First-principles data

[r²SCAN+rVV10] orthorhombic Hg2Ta3S6 (Amm2): least plasma energy over polarisations = 0.92 eV, share of sunlight that a flat surface absorbs = 66 %, plasmonic quality −ε1/ε2 at 633 nm = 0.00, reflectance at 633 nm = 16 %